Mo(110)/CoSi(001) (bcc/B20) heterostructure, listed from the bottom up, matched at 8:3 surface cells, strained by up to 2.2%, each crystal's close-packed rows turned from the last one's by 10° | r²SCAN (remark: an idealized interface) | net charge per unit area of the bottom Mo from Bader analysis 2.5 e/nm² | net Bader charge per unit area of the upper CoSi -2.5 e/nm²